Relaxed structures from a DFT study of interstitial O near the interface of SiO2 on Si0.5Ge0.5(001) strained to Si

They can include metastable forms and reference structures, such as a clean host or a free molecule. Learned potentials proposed many of the starting structures, and made any amorphous part.

A periodic cell (Ge44H6O70Si89), relaxed in r2SCAN:
209
Lattice="10.8886 0 0 0 10.8886 0 0.5626 0.159 30.5215" pbc="T T T"
H 2.323 2.335 0.083
Si 4.685 4.049 0.127
Si 2.519 6.397 0.123
O 8.364 2.686 0.269
Si 4.05 9.196 0.522
Si 1.491 1.317 0.741
Si 7.301 1.519 0.757
Si 9.417 3.826 0.847
Si 7.604 7.358 0.8
Si 9.383 9.021 0.854
Ge 5.598 2.822 1.987
Ge 5.685 8.258 1.968
Si 2.79 10.722 1.969
Ge 0.117 2.677 2.134
Si 8.274 5.493 2.071
Si 8.363 10.811 2.148
Si 2.012 6.211 2.322
Ge 0.247 8 2.301
Ge 4.092 1.406 3.307
Si 1.358 4.231 3.45
Ge 4.074 6.966 3.383
Si 6.862 4.207 3.456
Si 6.861 9.634 3.515
Ge 9.586 1.382 3.566
Ge 9.523 6.804 3.633
Si 1.459 9.601 3.555
Si 2.789 2.856 4.753
Ge 5.408 5.503 4.824
Ge 5.457 0.101 4.861
Si 8.213 2.843 4.854
Si 2.857 8.329 4.92
Si 8.168 8.266 4.912
Ge 10.902 5.418 5.017
Ge 10.957 10.91 4.962
Ge 1.474 1.48 6.247
Si 4.104 4.126 6.246
Ge 6.9 1.446 6.26
Ge 1.504 6.871 6.264
Ge 6.824 6.87 6.274
Si 9.552 9.554 6.313
Si 4.128 9.651 6.332
Si 9.512 4.092 6.36
Si 2.765 0.083 7.684
Ge 5.515 2.828 7.667
Ge 10.953 2.783 7.718
Si 2.792 5.459 7.677
Si 8.172 5.471 7.678
Ge 10.974 8.23 7.681
Ge 5.492 8.275 7.711
Si 8.219 10.92 7.678
Ge 4.117 1.442 9.065
Ge 9.558 1.383 9.115
Si 1.465 4.128 9.088
Si 6.888 4.142 9.107
Ge 9.569 6.824 9.055
Ge 4.117 6.85 9.103
Si 1.446 9.595 9.078
Si 6.89 9.598 9.097
Si 8.236 8.218 10.435
Ge 5.483 0.054 10.474
Si 2.812 2.807 10.49
Si 8.228 2.8 10.502
Ge 10.952 5.433 10.476
Ge 5.516 5.463 10.517
Si 2.777 8.26 10.482
Ge 10.952 10.88 10.52
Ge 1.498 1.394 11.884
Ge 6.849 1.439 11.903
Si 4.149 4.114 11.914
Si 9.597 4.104 11.906
Ge 1.47 6.82 11.863
Ge 6.946 6.849 11.895
Si 9.532 9.516 11.86
Si 4.109 9.61 11.879
Ge 10.896 8.141 13.232
Ge 5.529 8.281 13.219
Si 8.15 10.841 13.204
Ge 11 2.759 13.288
Si 8.28 5.444 13.31
Si 2.838 5.458 13.28
Si 2.804 10.919 13.344
Ge 5.497 2.819 13.4
Ge 9.54 1.274 14.531
Ge 4.217 6.88 14.637
Si 1.403 9.461 14.566
Si 1.531 4.104 14.667
Si 6.858 9.563 14.699
Ge 4.121 1.407 14.847
Si 6.967 4.161 14.759
Ge 9.593 6.798 14.777
Si 10.889 10.741 15.868
Si 8.312 2.676 16.002
Si 2.749 8.188 15.974
Ge 11.071 5.401 16.113
Ge 5.773 5.726 16.117
Si 8.236 8.265 16.088
Si 2.98 3.021 16.213
Ge 5.552 10.889 16.213
O 1.064 0.921 16.519
Si 10.039 3.615 17.264
Si 7.259 1.161 17.445
Si 4.192 4.618 17.353
Si 1.79 6.591 17.389
Si 3.928 9.578 17.398
Si 9.409 9.772 17.396
Si 0.777 2.013 17.684
O 2.265 2.673 17.707
Ge 6.939 7.161 17.753
O 3.03 5.651 17.91
O 8.37 10.937 17.934
H 3.027 10.512 18.13
O 4.971 3.967 18.626
H 9.663 3.98 18.642
O 1.088 7.231 18.708
O 9.96 8.97 18.724
O 6.741 1.98 18.759
Si 5.33 8.487 18.873
O 11.197 1.167 18.979
Si 6.278 3.401 19.379
O 7.522 4.45 19.361
O 9.583 6.409 19.459
Si 10.618 7.671 19.452
Si 8.005 5.993 19.627
O 5.946 9.787 19.682
O 4.825 7.442 20.046
Si 10.956 1.199 20.571
O 5.815 3.151 20.892
O 11.06 8.114 20.942
O 9.373 1.124 20.95
O 0.708 2.574 21.096
O 4.728 0.748 21.229
O 7.742 6.227 21.223
Si 5.689 10.343 21.184
O 0.777 10.756 21.172
O 3.271 2.867 21.616
Si 4.757 2.281 21.746
Si 4.625 7.607 21.652
O 1.624 4.928 21.839
O 7.118 10.759 21.772
Si 11.044 9.435 21.878
Si 1.776 3.309 22.05
O 3.097 7.208 21.983
O 4.974 9.149 22.028
Si 8.646 0.21 22.085
O 9.484 9.723 22.218
O 5.572 6.627 22.518
Si 7.066 6.032 22.686
Si 2.355 6.019 22.783
O 7.025 4.486 23.201
O 1.018 9.179 23.215
O 5.336 2.372 23.254
O 8.681 0.997 23.479
O 1.389 2.838 23.547
O 3.456 5.15 23.592
O 7.845 6.907 23.805
O 1.365 6.659 23.881
Si 6.254 3.384 24.125
H 1.784 3.264 24.312
Si 0.814 8.09 24.392
O 10.127 7.941 24.612
Si 8.177 1.143 24.994
O 7.24 2.473 25.036
O 5.28 4.19 25.13
Si 3.938 5.067 25.119
Si 8.806 7.175 25.076
O 7.399 10.68 25.486
O 9.212 5.733 25.718
O 4.233 6.538 25.701
O 1.538 8.561 25.742
O 9.512 1.376 25.867
O 2.716 4.338 25.911
O 8.123 8.171 26.166
O 5.632 8.742 26.249
H 3.068 10.465 26.394
Si 7.107 9.402 26.455
O 1.061 2.38 26.577
Si 4.748 7.528 26.875
Si 2.346 9.308 26.932
Si 10.397 2.082 27.005
Si 2.264 3.335 27.101
Si 9.419 5.129 27.207
O 9.709 3.53 27.301
O 3.569 2.482 27.505
O 3.433 8.228 27.529
O 5.843 3.945 27.659
O 5.759 1.211 27.934
O 10.695 5.902 27.872
O 5.626 6.611 27.91
O 8.038 5.457 27.963
O 7.203 9.926 28
O 1.294 9.831 28.057
O 10.433 1.01 28.228
Si 5.029 2.633 28.178
Si 6.49 5.287 28.334
O 1.755 4.168 28.379
Si 6.382 10.974 28.931
Si 0.824 5.333 29.006
Si 11.263 10.745 29.029
O 1.809 6.47 29.608
O 4.909 2.863 29.775
O 5.215 10.186 29.754
O 6.485 5.019 29.94
H 7.855 7.316 29.886
O 10.272 9.752 29.855
O 7.359 0.859 29.958
O 1.29 0.636 30.091
O 10.76 4.696 30.134
O 4.024 5.253 30.357
O 3.785 8.039 30.464

A periodic cell (Ge44H6O70Si89), relaxed in r2SCAN:
209
Lattice="10.8886 0 0 0 10.8886 0 0.5626 0.159 30.5215" pbc="T T T"
Si 2.124 6.664 0.118
O 2.902 8.112 0.063
Si 4.034 4.561 0.243
O 8.362 2.666 0.274
Si 3.939 9.28 0.594
Si 1.348 1.212 0.697
Si 7.512 7.326 0.745
Si 9.174 9.065 0.729
Si 7.238 1.565 0.751
Si 9.427 3.808 0.816
Ge 5.638 8.226 1.932
Ge 5.583 2.839 1.978
Si 8.286 5.482 2.014
Ge 0.165 8.122 1.971
Si 2.807 10.82 1.999
Ge 0.135 2.664 2.118
Si 2.814 5.464 2.142
Si 8.302 10.822 2.137
Ge 4.209 1.368 3.341
Si 6.955 4.123 3.432
Ge 4.264 6.836 3.417
Ge 9.683 6.781 3.45
Si 1.492 9.496 3.415
Ge 9.649 1.302 3.528
Si 1.504 4.05 3.474
Si 6.893 9.545 3.485
Si 2.883 2.713 4.824
Si 8.309 2.763 4.842
Si 2.882 8.208 4.815
Si 8.282 8.178 4.832
Ge 0.138 5.395 4.894
Ge 5.582 5.416 4.876
Ge 0.136 10.797 4.905
Ge 5.533 10.89 4.875
Ge 1.535 1.343 6.248
Ge 6.968 1.385 6.244
Si 4.188 4.067 6.248
Ge 1.567 6.805 6.236
Si 9.639 4.054 6.281
Ge 6.975 6.81 6.273
Si 4.167 9.531 6.269
Si 9.608 9.484 6.272
Ge 0.149 2.725 7.678
Ge 5.59 2.764 7.667
Si 2.867 5.408 7.664
Si 8.303 5.4 7.661
Ge 0.149 8.17 7.655
Ge 5.57 8.203 7.67
Si 2.84 10.855 7.673
Si 8.289 10.862 7.658
Ge 4.185 1.365 9.041
Ge 9.63 1.341 9.086
Si 1.54 4.067 9.068
Si 6.979 4.086 9.084
Ge 4.196 6.798 9.085
Ge 9.655 6.768 9.053
Si 1.508 9.52 9.073
Si 6.95 9.543 9.071
Si 8.301 8.167 10.415
Si 2.886 2.746 10.469
Si 8.303 2.75 10.494
Ge 5.599 5.412 10.495
Ge 11.037 5.38 10.471
Si 2.85 8.2 10.477
Ge 11.022 10.838 10.499
Ge 5.554 10.89 10.466
Si 9.595 9.478 11.838
Ge 1.562 1.355 11.872
Ge 6.914 1.4 11.894
Si 4.22 4.07 11.89
Si 9.664 4.065 11.899
Ge 1.54 6.773 11.867
Ge 7.007 6.811 11.885
Si 4.171 9.568 11.872
Ge 10.958 8.111 13.226
Ge 5.589 8.244 13.216
Si 8.219 10.804 13.191
Ge 11.071 2.727 13.281
Si 2.911 5.412 13.276
Si 8.344 5.414 13.303
Si 2.867 10.886 13.338
Ge 5.564 2.793 13.391
Ge 9.603 1.248 14.517
Ge 4.272 6.85 14.639
Si 1.459 9.439 14.565
Si 1.592 4.075 14.671
Si 6.916 9.539 14.688
Ge 4.176 1.393 14.837
Si 7.023 4.147 14.759
Ge 9.644 6.777 14.778
Si 10.941 10.721 15.869
Si 8.378 2.659 15.984
Si 2.805 8.167 15.976
Ge 11.131 5.385 16.111
Ge 5.823 5.713 16.132
Si 8.275 8.241 16.092
Si 3.031 2.996 16.228
Ge 5.619 10.886 16.193
O 1.096 0.894 16.556
Si 10.089 3.602 17.262
Si 7.32 1.162 17.436
Si 4.241 4.601 17.368
Si 1.838 6.58 17.407
Si 3.976 9.601 17.368
Si 9.451 9.756 17.385
Si 0.819 1.996 17.715
O 2.312 2.648 17.719
Ge 6.953 7.188 17.778
O 3.076 5.632 17.92
O 8.419 10.927 17.927
H 3.06 10.552 18.06
O 5.025 3.965 18.645
H 9.674 3.983 18.624
O 6.817 2.002 18.742
O 1.13 7.214 18.728
O 10.012 8.964 18.71
Si 5.343 8.554 18.891
O 11.237 1.179 19.028
Si 6.341 3.407 19.391
O 7.567 4.478 19.399
O 9.616 6.414 19.465
Si 10.656 7.671 19.459
Si 8.032 6.029 19.641
O 5.946 9.851 19.722
O 4.763 7.528 20.04
Si 10.962 1.23 20.618
O 5.887 3.129 20.9
O 9.372 1.175 20.98
O 11.066 8.136 20.953
O 0.716 2.607 21.135
O 7.751 6.331 21.222
Si 5.668 10.411 21.224
O 0.748 10.778 21.243
O 4.69 0.804 21.29
O 3.297 2.985 21.521
Si 4.575 7.676 21.649
Si 4.754 2.357 21.75
O 7.081 10.875 21.825
O 1.612 4.976 21.891
Si 10.982 9.446 21.901
O 3.049 7.285 22.005
Si 8.63 0.26 22.109
Si 1.81 3.357 22.051
O 4.955 9.205 22.05
O 9.405 9.729 22.168
O 5.532 6.672 22.467
Si 7.036 6.125 22.668
Si 2.342 6.081 22.823
O 7.027 4.573 23.15
O 5.255 2.533 23.281
O 0.857 9.176 23.29
O 8.746 1.005 23.528
O 1.529 2.829 23.549
O 3.492 5.257 23.609
O 7.737 7.019 23.821
O 1.344 6.69 23.933
Si 6.243 3.517 24.113
H 1.974 3.233 24.301
Si 0.703 8.076 24.462
O 10.042 7.816 24.744
Si 8.115 1.216 24.992
O 7.244 2.582 24.972
Si 3.938 5.127 25.148
O 5.364 4.38 25.161
Si 8.611 7.247 25.163
O 7.211 10.806 25.395
O 2.761 4.212 25.794
O 4.059 6.58 25.829
O 1.406 8.601 25.801
O 8.776 5.805 25.9
O 9.358 1.406 26.006
O 7.962 8.359 26.158
O 5.444 8.849 26.178
Si 6.894 9.56 26.396
H 2.866 10.588 26.379
O 0.833 2.608 26.621
Si 4.59 7.664 26.909
Si 2.186 9.424 26.956
Si 10.217 2.211 27.106
Si 2.061 3.553 27.093
O 9.456 3.619 27.401
Si 9.041 5.192 27.376
O 3.298 8.391 27.578
O 3.18 2.65 27.821
O 5.372 4.177 27.89
O 6.926 10.187 27.899
O 1.56 4.742 28.044
O 5.527 6.866 27.97
O 10.214 6.087 28.069
O 1.131 9.948 28.073
O 7.694 5.362 28.223
O 5.419 1.482 28.278
O 10.379 1.18 28.36
Si 4.623 2.871 28.509
Si 6.132 5.47 28.547
Si 6.187 0.24 28.988
Si 0.55 5.564 28.989
Si 11.041 10.76 29.072
O 1.297 6.795 29.742
O 9.93 9.735 29.684
O 3.557 5.669 29.84
H 7.789 7.268 29.832
O 5.128 10.22 29.817
O 7.293 0.895 29.966
O 4.449 3.217 30.088
O 10.823 4.529 30.063
H 2.539 2.214 30.206
O 6.013 5.348 30.174
O 0.939 0.337 30.401

A periodic cell (Ge44H6O70Si89), relaxed in HSE06:
209
Lattice="10.8886 0 0 0 10.8886 0 0.5626 0.159 30.5215" pbc="T T T"
O 2.766 8.221 0.035
O 8.35 2.589 0.255
Si 3.764 9.489 0.356
Si 4.41 4.166 0.61
Si 1.675 7.106 0.565
Si 1.325 1.251 0.721
Si 7.214 1.493 0.754
Si 9.445 3.684 0.831
Si 7.664 7.233 0.805
Si 9.178 9.086 0.755
O 5.204 9.016 0.856
Si 2.805 5.408 1.84
Ge 5.714 2.804 2.048
Si 8.4 5.397 2.038
Ge 0.16 8.225 1.993
Si 2.788 10.866 1.989
Si 8.256 10.783 2.107
Ge 0.111 2.601 2.191
Ge 5.9 8.013 2.165
Ge 4.225 1.363 3.339
Ge 4.194 6.725 3.329
Si 1.554 4.074 3.38
Si 1.514 9.542 3.443
Si 7.03 4.132 3.49
Ge 9.758 6.764 3.457
Ge 9.608 1.229 3.552
Si 6.988 9.536 3.606
Si 2.908 2.748 4.777
Si 2.898 8.171 4.756
Si 8.331 2.736 4.864
Ge 0.215 5.371 4.87
Ge 5.572 5.413 4.851
Si 8.39 8.159 4.871
Ge 0.155 10.795 4.93
Ge 5.544 10.891 4.878
Ge 1.561 1.376 6.22
Si 4.21 4.057 6.246
Ge 1.605 6.801 6.23
Ge 6.993 6.804 6.244
Si 4.177 9.501 6.23
Ge 6.979 1.376 6.265
Si 9.681 4.047 6.257
Si 9.671 9.47 6.321
Si 8.322 5.384 7.627
Ge 5.597 8.204 7.644
Si 2.853 10.844 7.626
Ge 0.176 2.731 7.67
Ge 5.604 2.759 7.67
Si 2.898 5.403 7.654
Ge 0.198 8.15 7.674
Si 8.311 10.848 7.657
Ge 4.193 1.346 9.02
Ge 9.667 6.751 9.036
Ge 9.651 1.34 9.074
Si 1.563 4.071 9.059
Si 7.005 4.082 9.07
Ge 4.224 6.798 9.07
Si 1.545 9.522 9.065
Si 6.968 9.538 9.063
Si 2.902 2.737 10.447
Si 8.317 8.159 10.397
Si 8.321 2.745 10.48
Ge 5.625 5.41 10.477
Ge 11.05 5.373 10.46
Si 2.879 8.202 10.464
Ge 11.043 10.834 10.481
Ge 5.567 10.883 10.452
Si 9.609 9.474 11.816
Ge 1.577 1.351 11.857
Ge 6.925 1.397 11.881
Si 4.234 4.066 11.864
Si 9.676 4.061 11.886
Ge 1.553 6.776 11.851
Ge 7.024 6.81 11.873
Si 4.186 9.568 11.864
Ge 10.969 8.116 13.213
Ge 5.599 8.241 13.201
Si 8.232 10.793 13.171
Ge 11.082 2.723 13.261
Si 2.926 5.407 13.251
Si 8.355 5.41 13.286
Si 2.879 10.883 13.325
Ge 5.569 2.792 13.374
Ge 9.616 1.243 14.494
Si 1.604 4.073 14.643
Ge 4.277 6.847 14.623
Si 1.47 9.444 14.557
Si 7.028 4.149 14.737
Si 6.924 9.536 14.67
Ge 4.179 1.393 14.825
Ge 9.646 6.779 14.76
Si 8.382 2.655 15.946
Si 10.941 10.719 15.857
Si 2.811 8.164 15.965
Ge 11.141 5.385 16.073
Ge 5.828 5.713 16.117
Si 8.26 8.229 16.079
Si 3.022 2.994 16.213
Ge 5.628 10.884 16.173
O 1.077 0.876 16.587
Si 10.082 3.612 17.219
Si 4.238 4.598 17.346
Si 7.329 1.168 17.408
Si 1.837 6.574 17.387
Si 3.985 9.601 17.352
Si 9.438 9.747 17.351
Si 0.802 2.01 17.71
O 2.295 2.657 17.696
Ge 6.944 7.182 17.784
O 3.077 5.631 17.896
O 8.423 10.929 17.894
H 3.068 10.557 18.03
O 5.033 3.97 18.619
H 9.639 4.02 18.563
O 6.83 2.021 18.706
O 1.11 7.194 18.701
O 10.004 8.947 18.664
Si 5.333 8.561 18.895
O 11.21 1.242 19.047
Si 6.336 3.406 19.376
O 7.556 4.482 19.428
Si 10.645 7.669 19.432
O 9.601 6.419 19.478
Si 8.022 6.031 19.664
O 5.93 9.856 19.729
O 4.743 7.546 20.046
Si 10.925 1.269 20.631
O 5.854 3.104 20.87
O 11.06 8.164 20.912
O 9.337 1.214 20.998
O 0.675 2.634 21.174
O 7.75 6.337 21.247
Si 5.637 10.424 21.221
O 0.701 10.805 21.239
O 4.64 0.801 21.276
O 3.263 2.994 21.501
Si 4.714 2.354 21.724
Si 4.562 7.692 21.653
O 7.038 10.92 21.825
O 1.6 4.99 21.914
Si 10.929 9.464 21.862
O 3.04 7.295 22.015
Si 8.593 0.272 22.099
Si 1.792 3.372 22.065
O 4.936 9.22 22.055
O 9.346 9.73 22.09
O 5.528 6.702 22.472
Si 7.019 6.132 22.684
Si 2.321 6.104 22.837
O 6.974 4.575 23.139
O 5.209 2.537 23.254
O 0.759 9.19 23.27
O 8.738 0.955 23.545
O 1.541 2.839 23.564
O 3.46 5.29 23.643
O 1.307 6.724 23.922
O 7.711 6.98 23.877
Si 6.196 3.511 24.09
H 1.977 3.256 24.311
Si 0.642 8.097 24.446
O 10.001 7.796 24.779
O 7.212 2.579 24.921
Si 8.089 1.224 24.989
O 5.32 4.35 25.159
Si 3.913 5.127 25.172
Si 8.568 7.255 25.221
O 7.181 10.831 25.422
O 2.728 4.217 25.815
O 1.357 8.659 25.758
O 4.055 6.567 25.867
O 9.317 1.462 26.008
O 8.726 5.856 26.034
O 7.919 8.397 26.18
O 5.406 8.86 26.154
H 2.808 10.649 26.337
Si 6.84 9.588 26.41
O 0.752 2.69 26.678
Si 4.534 7.709 26.906
Si 2.131 9.481 26.91
Si 10.14 2.25 27.142
Si 2.022 3.58 27.12
O 9.344 3.63 27.476
Si 8.951 5.208 27.498
O 3.232 8.442 27.524
O 3.124 2.66 27.855
O 5.196 4.324 27.893
O 6.808 10.212 27.912
O 5.428 6.96 28.042
O 1.073 9.985 28.026
O 5.511 1.658 28.11
O 1.598 4.794 28.082
O 10.155 6.034 28.228
O 7.574 5.381 28.317
O 10.315 1.193 28.364
Si 4.591 2.932 28.47
Si 6 5.551 28.597
Si 6.035 0.34 28.912
Si 0.551 5.512 29.072
Si 11.023 10.792 29.062
O 4.707 10.516 29.534
O 9.948 9.76 29.712
O 1.356 6.693 29.821
O 7.085 0.886 30.013
H 7.727 7.214 29.951
O 4.488 3.165 30.07
O 10.885 4.412 30.106
O 5.753 5.442 30.201
O 0.988 0.389 30.337
H 2.53 2.334 30.312

A periodic cell (Ge44H6O70Si89, charge -1, net moment 1 μB), relaxed in HSE06:
209
Lattice="10.8886 0 0 0 10.8886 0 0.5626 0.159 30.5215" pbc="T T T"
Si 2.177 6.635 0.136
O 2.932 8.099 0.065
O 8.365 2.667 0.304
Si 4.095 4.515 0.292
Si 3.945 9.273 0.616
Si 1.366 1.206 0.727
Si 7.227 1.578 0.797
Si 7.538 7.332 0.792
Si 9.192 9.08 0.783
Si 9.424 3.802 0.852
Ge 5.563 2.905 1.936
Ge 0.21 8.096 1.934
Ge 5.644 8.219 1.954
Si 2.805 10.802 2.031
Ge 0.132 2.646 2.147
Si 2.811 5.45 2.112
Si 8.295 5.479 2.054
Si 8.284 10.826 2.128
Ge 4.227 1.387 3.323
Si 6.958 4.106 3.445
Ge 4.251 6.821 3.415
Si 1.469 9.483 3.432
Ge 9.634 1.284 3.547
Si 1.51 4.054 3.476
Ge 9.705 6.8 3.45
Si 6.896 9.548 3.499
Si 2.892 2.717 4.811
Si 8.31 2.768 4.845
Si 2.878 8.203 4.806
Si 8.294 8.177 4.824
Ge 0.138 5.393 4.891
Ge 5.581 5.412 4.867
Ge 0.142 10.796 4.915
Ge 5.521 10.898 4.864
Ge 1.54 1.355 6.243
Ge 6.967 1.382 6.239
Si 4.186 4.069 6.246
Ge 1.571 6.8 6.234
Si 9.639 4.056 6.281
Ge 6.976 6.811 6.261
Si 4.161 9.531 6.256
Si 9.607 9.485 6.275
Ge 0.149 8.168 7.644
Si 8.286 10.86 7.65
Ge 0.152 2.732 7.672
Ge 5.591 2.765 7.656
Si 2.867 5.405 7.659
Si 8.299 5.4 7.652
Ge 5.57 8.207 7.654
Si 2.838 10.854 7.66
Ge 4.184 1.364 9.028
Ge 9.653 6.768 9.043
Ge 9.628 1.343 9.075
Si 1.541 4.069 9.065
Si 6.979 4.085 9.074
Ge 4.196 6.802 9.074
Si 1.508 9.519 9.061
Si 6.949 9.543 9.062
Si 8.3 8.169 10.401
Si 2.887 2.745 10.456
Si 8.301 2.75 10.482
Ge 5.599 5.412 10.48
Ge 11.035 5.381 10.461
Si 2.848 8.203 10.464
Ge 11.02 10.837 10.483
Ge 5.553 10.89 10.454
Si 9.592 9.479 11.823
Ge 1.562 1.351 11.856
Ge 6.912 1.399 11.885
Si 4.218 4.071 11.875
Si 9.659 4.066 11.885
Ge 1.539 6.775 11.858
Ge 7.006 6.812 11.871
Si 4.165 9.571 11.858
Ge 10.955 8.117 13.214
Ge 5.583 8.245 13.196
Si 8.219 10.799 13.178
Ge 11.069 2.727 13.259
Si 2.912 5.411 13.26
Si 8.34 5.413 13.286
Si 2.864 10.884 13.325
Ge 5.557 2.793 13.377
Ge 9.607 1.247 14.5
Si 1.591 4.073 14.648
Ge 4.268 6.851 14.624
Si 1.459 9.443 14.558
Si 7.018 4.147 14.739
Si 6.91 9.537 14.669
Ge 4.168 1.392 14.825
Ge 9.636 6.779 14.759
Si 10.936 10.72 15.858
Si 8.373 2.657 15.954
Si 2.803 8.166 15.966
Ge 11.13 5.386 16.079
Ge 5.82 5.714 16.116
Si 8.256 8.234 16.076
Si 3.017 2.995 16.21
Ge 5.616 10.882 16.176
O 1.081 0.871 16.587
Si 10.08 3.607 17.225
Si 4.232 4.599 17.344
Si 7.319 1.164 17.409
Si 1.833 6.574 17.385
Si 3.98 9.595 17.358
Si 9.434 9.749 17.353
Si 0.804 2.006 17.706
O 2.295 2.656 17.698
Ge 6.945 7.179 17.774
O 3.07 5.63 17.899
O 8.416 10.928 17.898
H 3.068 10.544 18.053
O 5.024 3.965 18.618
H 9.656 4.003 18.579
O 6.818 2.011 18.71
O 1.113 7.202 18.702
O 10 8.951 18.671
Si 5.339 8.55 18.889
O 11.219 1.236 19.044
Si 6.333 3.405 19.369
O 7.557 4.476 19.4
Si 10.648 7.672 19.433
O 9.607 6.418 19.47
Si 8.026 6.024 19.645
O 5.937 9.846 19.72
O 4.762 7.532 20.045
Si 10.95 1.257 20.63
O 5.864 3.116 20.87
O 11.07 8.16 20.914
O 9.365 1.195 21.002
O 0.703 2.621 21.172
O 7.756 6.313 21.229
Si 5.665 10.407 21.218
O 0.738 10.796 21.229
O 4.683 0.794 21.283
O 3.286 2.971 21.526
Si 4.745 2.347 21.736
Si 4.584 7.677 21.652
O 7.078 10.875 21.81
O 1.622 4.978 21.908
Si 10.977 9.457 21.873
O 3.062 7.281 22.009
Si 8.623 0.258 22.109
Si 1.812 3.361 22.073
O 4.957 9.206 22.051
O 9.401 9.73 22.133
O 5.55 6.685 22.469
Si 7.045 6.12 22.677
Si 2.346 6.09 22.835
O 7.01 4.568 23.154
O 5.258 2.522 23.258
O 0.85 9.186 23.259
O 8.735 0.967 23.541
O 1.543 2.838 23.57
O 3.486 5.271 23.629
O 7.758 6.997 23.831
O 1.334 6.713 23.919
Si 6.232 3.502 24.107
H 1.962 3.257 24.327
Si 0.701 8.102 24.447
O 10.042 7.851 24.731
Si 8.114 1.206 25.004
O 7.236 2.565 24.95
O 5.34 4.343 25.154
Si 3.933 5.121 25.166
Si 8.63 7.252 25.173
O 7.216 10.804 25.432
O 2.741 4.229 25.807
O 4.089 6.571 25.834
O 1.419 8.636 25.767
O 8.836 5.821 25.91
O 9.365 1.426 25.993
O 7.966 8.361 26.157
O 5.456 8.843 26.207
Si 6.901 9.557 26.432
H 2.876 10.595 26.404
O 0.843 2.596 26.63
Si 4.598 7.654 26.928
Si 2.185 9.426 26.957
Si 10.223 2.207 27.112
Si 2.07 3.536 27.11
O 9.468 3.619 27.399
Si 9.067 5.196 27.39
O 3.289 8.377 27.559
O 3.212 2.635 27.791
O 5.403 4.162 27.882
O 6.934 10.178 27.931
O 5.527 6.851 27.983
O 1.568 4.692 28.087
O 10.247 6.067 28.091
O 1.112 9.93 28.056
O 7.702 5.381 28.193
O 10.374 1.157 28.342
O 5.436 1.468 28.271
Si 4.647 2.861 28.504
Si 6.143 5.455 28.56
Si 6.196 0.244 29.02
Si 0.573 5.54 29.028
Si 11.047 10.752 29.079
O 9.953 9.743 29.724
O 1.351 6.756 29.753
O 5.134 10.23 29.845
O 3.633 5.655 29.867
H 7.819 7.259 29.88
O 7.287 0.913 29.993
O 4.461 3.201 30.068
O 10.817 4.532 30.1
O 6.062 5.31 30.175
H 2.599 2.236 30.289
O 0.991 0.366 30.355
